Simulation summary

According to PBE, NiCoO2 in P2/m, no. 10 (-1% biaxial strain in the (010) plane) has a magnetization M of 0.00 Bohr magnetons per atom.
According to PBE, ordered K0.5Na0.5ZnF3 in Fm-3m, no. 225 (+3% uniaxial strain along [001]) has an electron band mass of 0.45 m_e.